Crystal, Space group, System, Functional, Remark, Result
amorphous InZnO_x (In/Zn = 5/1), -, "O atom (bonded to 4 In at 2.11 to 2.44 Å), pristine structure from quench run 4", DFT-r2SCAN, such values missed their lab check; a learned potential made the glass, quadrupole coupling C_Q of ¹⁷O 2.09 MHz; field-gradient asymmetry η 0.36
"silylation intermediate (IrCl(CO)3 + SiH2Cl2 → Ir(SiHCl2)(CO)3 + HCl, gas phase)", -, "singlet spin state, its reacting bonds limited to the old iridium–chlorine and the new iridium–silicon", ωB97X-D3(BJ), -, H-Cl distance (bond that the reaction forms) 2.90 Å; H-Cl Mayer bond order (bond that the reaction forms) 0.00
bulk CrF3, R-3c, etch reaction CrF3(s) + Hacac(g) → CrF2(acac)(g) + HF(g), ωB97M-V//r²SCAN+rVV10, only r2SCAN+rVV10 has a lab check's verdict, overall reaction energy per atom removed 2.93 eV
(111) surface of iridium with 25% of its fcc hollows occupied by oxygen in a 2×2 superstructure, -, "surface O atom (bonded to Ir, and to W of the adsorbate; 0.8 Å above the adsorbate-free surface's top heavy atom) beside intact adsorbed WOCl4, surface coverage 0.98 nm⁻²", r²SCAN+rVV10, "partly dissociated, with a bond stretched by over 18%; at best metastable, as a reacted form is lower; a bond of the surface opens", bond length O-Ir 1.98 Å; bond length O-W (to the adsorbate) 1.80 Å
tetragonal (P42/nmc) Hf0.5Zr0.5O2 with Si on 3.12% of the cation sites and Ce on 3.12% of the cation sites, -, "stress-free, one quasi-random Hf15Zr15SiCeO64 cell", DFT-PBEsol, "the same calculation in r2SCAN+rVV10 missed its lab check; the tetragonal cell is distorted, and is tetragonal only on average", energy relative to the polar Pca21 phase -1.9 meV per formula unit
a 2-atom Co cluster on bare IrO2(110), -, unreacted with the surface, RPBE, the same calculation in r2SCAN+rVV10 missed its lab check; the thin slab distorts, energy of the heaped or upright form less the flat-lying form 1.87 eV
a-In–Ga–Zn–O with cation ratio In:Ga:Zn = 4:1:1, -, "H atom (neighbours Zn at 1.69 Å (which has 4 O), In at 1.80 Å (5 O); nearest O at 2.62 and 2.81 Å) at interstitial H (charge -1; as H on metal; nearest metals Zn at 1.7 Å, In at 1.8 Å, Ga at 2.8 Å, In at 3.3 Å and In at 3.4 Å)", LAK on r²SCAN geometries, "such values missed their lab check, which had only other elements; a learned potential made the glass; usually not the lowest form at this charge", quadrupole coupling C_Q of ²H 0.067 MHz; field-gradient asymmetry η 0.38
4H-silicon carbide, No. 186, "P_Si–Ga_Si center, 4H host, defect with charge 0 and Cs point-group symmetry", RPBE at r²SCAN's lattice, -, mean distance from P to 4 C neighbours (for the defect's P) 1.816 Å
β-Ga2O3, C2/m, "Se on O's site, on the O site with 3 Ga neighbours at a mean 1.91 Å, net spin 0 μB at charge +4 and 1 μB at charge +3, in a metastable form at charge +4", DFT-r2SCAN, it has rearranged away from the named sites; one charge is never the lowest (negative U); an unsure charge correction; such values missed their lab check, "effective phonon energy (charge +4, along the +4/+3 configuration coordinate) 44 meV; relaxation energy (charge +3, from the geometry of charge +4) 2.01 eV; Huang Rhys factor (charge +3, from the geometry of charge +4) 76; effective phonon energy (charge +3, along the +4/+3 configuration coordinate) 24 meV"
N on O's site in a stack of monoclinic HfO2(001) between TiN(111) electrodes, -, "8.4 Å from the electrode's outer plane at interface 1, in the monoclinic HfO2, at a site bonded to 3 Hf, 6.3×10¹³ per cm²", DFT-r2SCAN, one site in one model, "number of Bader electrons that the electrode gains from the defect 0.00; length of the N atom's shortest bond, to Hf 1.980 Å; Bader charge of the N atom -1.66 e"
"Si(100)-(2×1), with one H on each dimer atom", -, "reaction Si-H* + Mn(EtCp)2 → Si-Mn(EtCp)* + EtCpH (ligand exchange on a hydrogen-ended surface), 1.18 nm² cell", HSE06-D3(BJ)//r²SCAN+rVV10, not checked against measurements; a higher saddle may lie on the way; a spin crossing wasn't calculated; its electronic state is in doubt; the path was followed in a higher electronic state; the saddle covers only a later part of the step; the saddle covers only part of the step, reverse barrier (from the adsorbed products) 1.44 eV
[Cu(C2H3O2)3]²⁻ dissolved in water, -, "T-shaped, singlet, ligand bound by 3 carboxyl O; ligand, in any protonation state: acetate", B3LYP-D4/C-PCM with 12 explicit outer waters, -, mean bond length from Cu to the ligand's carboxyl O 2.082 Å; number of hydrogen bonds donated to the outer waters 0.00; number of hydrogen bonds accepted from the outer waters 10
"hydroxylated α-cristobalite SiO2(101) (single silanols, 4.9 OH/nm²)", -, "band of the O-H stretch of hydrogen-bonded OH bonded to Si (one mode per cell) at the reacting site before the step O-HfCl3* + glycol → O-HfCl2(OCH2CH2OH)* + HCl (earlier: HfCl4 binds at O-H and loses Cl as HCl), supercell cross-section 1.6 nm²", DFT-PBEsol, such values missed their lab check in r2SCAN+rVV10, harmonic wavenumber 3441 cm-1
ordered Hf0.5Zr0.5O2, No. 7, "V_O–Y_Zr center, polar orthorhombic phase, Hf and Zr in alternate (001) planes, charge 0, spin 1/2, on the O site with 1 Hf and 2 Zr at a mean 2.11 Å, about C1 symmetry, nucleus: O with 2 Hf at 2.04 to 2.13 Å and 1 Zr at 2.17 Å, 2.13 Å from the atom with the most spin", r²SCAN on HSE06 geometries, in a test radical the isotropic part was over 25% off the all-electron value, isotropic ¹⁷O hyperfine coupling a -9.22 MHz; axial ¹⁷O hyperfine coupling b (A∥ = a + 2b) -2.14 MHz
Mn-for-Si substitution at the CSL interface of B20 CoSi(001) and TiN(111) (Ti-terminated), -, "solute substitution for Si at a distance of 1.0 Å from the interface plane, one solute per 1.15 nm², 6:15 surface-cell coincidence, 0° rotation, strain on TiN 1.5% and -2.4%", DFT-r2SCAN, "not checked against measurements; an idealized interface, with no sites tried inside the TiN; r2SCAN probably overstates its magnetism; the host has moments that may be an artifact; the interface was relaxed in a higher electronic state", segregation energy from a substitutional site in bulk CoSi (negative if bound) -0.21 eV
(10-10) face of AlN whose topmost Al atoms each carry one NH2 and whose topmost N atoms each carry one H, -, "band of the wag of NH2 bonded to Al (mixed with the torsion of NH2 bonded to Al; 5 modes per cell) at the reacting site before the step N-H* + HfCl4 → N-HfCl3* + HCl, supercell cross-section 0.9 nm²", rev-vdW-DF2, not checked against measurements, "infrared intensity (per cell, field normal to the surface) 1.0 km/mol"
H interstitial in amorphous In-Ga-Zn-O (In:Ga:Zn = 3:1:2), -, "N = 168 atoms, sample 7, EF − E_CBM = 0, with respect to ½H2", DFT-HSE06, "a learned potential made the glass; the activation energy is too high, to judge by measurements", lowest formation energy plus long-range migration barrier (charge +1) 0.04 eV
a-TiO2, -, "reaction Ti-O + HBr → Ti-Br + H-O of one molecule with one Ti-O bond, local geometry of one bond selected for a low transition state: length 1.92 Å, Ti–O–Ti angles involving it 101° and 131°, 5 O nearest neighbours at the attacked Ti, 3 Ti at the leaving O", rev-vdW-DF2 on r²SCAN+rVV10 geometries, the same calculation in r2SCAN+rVV10 missed its lab check on reaction energies; a learned potential made the glass; other bonds change too; the search is unsure in glasses with a metal; the molecule falls apart with no barrier; the attacked bond doesn't fully break, "reaction energy (from the free gas and the empty glass, negative if favourable) 0.26 eV"
m-zirconia, -, "Zr_i center, overall spin moment 0 μB when the defect charge is +2, 1 μB when it is +1", DFT-HSE06, -, mass-weighted displacement ΔQ between the charge states (+2/+1) 1.82 amu^½ Å; largest displacement of an atom between the charge states (+2/+1) 0.11 Å
a-In–Ga–Zn–O with cation ratio In:Ga:Zn = 3:2:1, -, "O atom (bonded to 2 In and 2 Zn at 2.05 to 2.22 Å), pristine structure from quench run 5", HSE06 on r²SCAN geometries, such values missed their lab check; a learned potential made the glass, quadrupole coupling C_Q of ¹⁷O 2.93 MHz
reactant complex of the gas-phase abstraction Cu(iPr-amd) + NH2 → Cu(CH3CH(CH3)NC(CH3)NC(CH3)CH3) + NH3, -, "doublet; iPr-amd: N,N'-diisopropylacetamidinate", r²SCAN-D4//ωB97X-D3(BJ), not checked against measurements, enthalpy at 298 K relative to the separated reactants -254.9 kJ/mol
palladium silicide, No. 189, "K diffusion via vacancies, Pd-substitutional, in a pair with V_Pd, rich limits at Δμi = 0 or zero vacancy formation energy, whichever is reached first, without other compounds", DFT-r2SCAN, this method missed its lab check; diffusion in real samples may be far faster, activation energy of diffusion with equilibrium vacancies (Pd-rich) 2.31 eV; activation energy of diffusion with equilibrium vacancies (Si-rich) 1.27 eV
additional phosphorus atom in the amorphous Ta75Si25 matrix, -, "atom relaxed after insertion at the largest voids, unweighted mean over sites", RPBE on r²SCAN geometries, the same calculation in r2SCAN missed its lab check; a learned potential made the glass; a lower path may be missing; other atoms move most in some hops; single hops understate the barrier to diffusion, barrier of the easiest single hop 1.32 eV; solution energy at the easiest hop's saddle (against bulk P) 0.35 eV
gaseous Y(C5H4SiMe3)3 (C5H4SiMe3 has SMILES C[Si](C)(C)c1cc[cH-]c1), -, "from the crystal with space group Pbca, 8 formula units per primitive cell", rev-vdW-DF2, -, dipole moment 0.30 D; mean Y-C bond length 2.690 Å
Ga_As near the Al2O3/As-terminated GaAs(001) interface, -, "6.5 Å into the GaAs from interface 2, the lower As-terminated (001) face of GaAs against Al2O3, at a site bonded to 4 Ga", DFT-HSE06, one site in one model; one charge is only metastable; not converged with the cell's size; this method missed its lab check, vertical level above valence band of GaAs (charge +1 to 0) 0.18 eV; relaxation energy after the vertical transition (charge +1 to 0) 0.22 eV; mass-weighted displacement ΔQ between the charge states (+1/0) 3.2 amu^½ Å
one HF molecule on suspended graphene containing a single-ring six-atom hole, -, -, rev-vdW-DF2 on r²SCAN+rVV10 geometries, "r2SCAN+rVV10 missed its lab check on the few such cases measured; one such state, which may not be the lowest", energy relative to the free gas (dissociated and chemisorbed) -4.21 eV
H_i near the o-Hf0.5Zr0.5O2(100)/a-Al2O3 interface, -, "site 0.2 Å deep in the orthorhombic Hf0.5Zr0.5O2 from interface 2, bound to 1 O (charge +1) or to 1 Al (charge -1)", TASK, one site in one model; shallow levels aren't counted; its depth differs with its charge, stable charge with the Fermi level at the VBM of orthorhombic Hf0.5Zr0.5O2 1 e; stable charge with the Fermi level at the CBM of orthorhombic Hf0.5Zr0.5O2 -1 e
otherwise clean GaP(110) surface, -, "reaction In(CH3)2* → InCH3* + CH3* (decomposition of an adsorbed fragment; the group's CH3 moves to a surface Ga atom that is three or more bonds from its site, and its In atom bonds to a surface Ga atom that is three or more bonds from its site) at two bonded surface atoms (Ga-CH3 and P-In(CH3)2), periodic surface cell, 1.25 nm²", transition-state theory on RPBE//r²SCAN+rVV10, r2SCAN+rVV10 missed its lab check on barriers, log10 of the rate constant of crossing the barrier in s⁻¹ (400 °C) 7.8; log10 of the rate constant of crossing the barrier in s⁻¹ (550 °C) 8.5; log10 of the rate constant of crossing the barrier in s⁻¹ (700 °C) 9.1
O2(ads) → 2 O(ads) on the Rh(211) surface with a preadsorbed hfac coverage of 1.7 nm⁻², -, "1.78 nm² cell, hfac: hexafluoroacetylacetonate", harmonic transition-state theory on rev-vdW-DF2, this method missed its lab check on clean surfaces' barriers; the layer has a lower arrangement that the search missed; the search may have missed a lower arrangement of the layer; any barrier to entering the layer is left out, "log10 of the reaction probability per collision from the gas (300 °C, if the layer doesn't block it) 0.0"
bare Mo(110), -, "band of the C-H stretch of CH3 bonded to Mo and Si (the higher in wavenumber of 2 such; 2 modes per cell) at the reacting site before the step Cl* + SiMe3* → SiMe3Cl (earlier: SiMe3Cl dissociates at its bond to Cl), 1.1 nm² cell", r²SCAN+rVV10, not checked against measurements, "infrared intensity (per cell, field normal to the surface) 5.9 km/mol"
"the aqueous cleavage of the Si-Ge bond of Si(OH)-Ge at a corner of a ten-atom cage cut from silicon and capped with H, as on a (111) face, with Si elsewhere (a cluster model of SiGe) by HF2⁻", -, "3 further explicit waters, etchant at 1 mol/L, associative path", r²SCAN-D4/SMD//B3LYP-D4, "this method missed its lab check; the change with temperature is unreliable; rough, as its top isn't a saddle; ωB97M-V's barriers for Ge and SiGe are far above those from measured etch rates", "log10 of the Eyring rate per bond in s⁻¹ (80 °C, 1 mol/L of etchant) 3.7"
a-In–Ga–Zn–O with cation ratio In:Ga:Zn = 1:2:1, -, "O atom (bonded to 2 Ga and 2 Zn; to 2 Ga and 1 Zn without the defect; 2.58 Å from the defect) at an O vacancy holding two H (charge +2; as one H on metal and a hydroxyl; the missing O was bonded to 2 Ga and 1 Zn; nearest metals Ga at 1.7 Å, Zn at 2.1 Å, Ga at 2.9 Å, Ga at 3.1 Å and Zn at 3.3 Å)", DFT-r2SCAN, "not checked against measurements; a learned potential made the glass; includes a lasting rearrangement of the glass; without the cell's charged background, about 0.2 eV higher per unit of positive charge; with the core hole its sign may differ", initial-state O 1s binding-energy shift (relative to its element's mean in the defect-free film) 1.08 eV; initial-state O 1s binding-energy shift (relative to the same atom without the defect) 1.20 eV